Calculations on InGa$_{2}$Sb$_{3}$N$_{6}$ (space group Amm2, No. 38) with GGA-PBEsol yield a density of states within about 0.4 eV of the Fermi level of 0.175 states/eV per atom. With r2SCAN+SOC, we obtain for Zr$_{5}$TaRu$_{8}$Ga$_{2}$ (space group P2/m, No. 10) a density of states within about 0.4 eV of the Fermi level of 0.284 states/eV per atom.